First-principles data

r²SCAN predicts that Sc2RuGa8 [P4/mmm] has a mean Bader charge (Sc) of 1.42 e, a mean Bader charge (Ru) of -0.97 e and a mean Bader charge (Ga) of -0.23 e.